Computed values

GGA-PBEsol gives Cu8GaAl2 in P-1 (remark: doubtful: it relaxed to a cell whose proportions differ from the given one's by over 8%) a bulk modulus of 149 GPa.